| compound | space group | system | functional | remark | result |
|---|---|---|---|---|---|
| (010)-oriented YO₂ surface | C2/m | t_film = 3.7 Å | HISS | - | computed minimum direct energy gap 4.919 eV |
| AlIn₃PAs₃ | Pmm2 | substitutional Hg on the Al site (HgAl), 1-in-4 replacement | HSE | doubtful: it includes the strain energy of another functional's geometry | ΔE_sub 2.2 eV |
| Ga₃CuPd₄Y₂ | C222 | substitutional Ag on the Pd site (AgPd) (site 2 of 3), 1-in-12 replacement | HSE | - | ΔE_sub 1.6 eV |
| Al₂Ga₄P₃Sb₃ | Pm | substitutional Si on the Ga site (SiGa) (next to 1 P and 3 Sb), 1-in-8 replacement | r²SCAN | doubtful | ΔE_sub 1.2 eV |